Computed values

We ran r²SCAN on a (001)-oriented TiIrGe surface [Pnma, no. 62] (Ti-terminated, with Ge beneath) and found that its tensile surface stress averaged over directions is 4.8 N/m. We ran r²SCAN on a neutral vacant Ba site (Va(Ba)) in BaGe2P2 [P4_2mc, no. 105] (Wyckoff 2a, (x, y, z) = (0, 0, 0), Ba-rich chemical potentials) and found that its formation energy is 4.18 eV. We ran r²SCAN on a (21-30)-oriented K6MgO4 surface [P6_3mc, no. 186] (K-terminated, with K (out of KMgO), K, a half-occupied layer of O, a half-occupied layer of O, 2 K, a half-occupied layer of O, MgO (out of KMgO) and K beneath) (remark: The ionisation energy lies outside the usual range, so it may be wrong) and found that its surface energy is 0.35 J/m2. When N-site Si (Si(N)) in C6H4Ag2N8 [Pna2_1, no. 33] (4a position, fractional coordinates 0.15, 0.28, 0.47, equilibrated with the crystal's decomposition phases) is calculated with r²SCAN+rVV10 with HSE06 band edges, the formation energy with Fermi level in mid gap is 3.58 eV. When a self-trapped hole polaron in ZnBe2Se3 [Cc, no. 9] is calculated with r²SCAN (remark: no self-trapped carrier was found), the trapping energy is 0.00 eV. When Al on Ge's site next to N on O's site in rutile GeO2 [P42/mnm] is calculated with HSE06 (remark: Al_Ge–N_O(+3) has rearranged away from the named sites), the metastable transition level above valence band (+3/+2) is 1.57 eV and the metastable transition level below conduction band (+3/+2) is 2.17 eV. We ran r²SCAN with HSE06 band edges on a vacant Ag site (Va(Ag)) in La3AgSiSe7 [P6_3, no. 173] (growth conditions most conducive to defect formation) and found that its formation energy with Fermi level in mid gap is -0.12 eV. We ran r²SCAN on dilute-limit Te incorporation in orthorhombic Ni2Si (remark: it replaces Si; with a chemical potential of -1.27 eV for the replaced atom) and found that its heat of solution from its element is 1.77 eV. We ran r²SCAN on a (001)-oriented CaCu2Si2 surface [I4/mmm, no. 139] (terminated by a half-occupied layer of Ca, with Si beneath) and found that its tensile surface stress averaged over directions is 0.2 N/m. When O-site Cl (Cl(O)) in brannerite-type ZnV2O6 (4i site, fractional coordinates 0.35, 0, 0.89, growth regime where this defect forms most readily) is calculated with r²SCAN with HSE06 band edges, the formation energy with Fermi level in mid gap is 0.69 eV. We ran HSE06 on a defect pair of Ce-site Sc and a vacant O site (Sc(Ce)–Va(O)) in fluorite CeO2 and found that its transition level above valence band (+2/+1) is 0.69 eV and its transition level below conduction band (+2/+1) is 2.83 eV. When a vacant P site (Va(P)) in Cu4SiP8 [I4_1/a, no. 88] (16f position, fractional coordinates 0.15, 0.48, 0.1, synthesis conditions most favouring the defect) is calculated with r²SCAN with HSE06 band edges (remark: further charges may be stable), the formation energy with Fermi level in mid gap is 1.88 eV.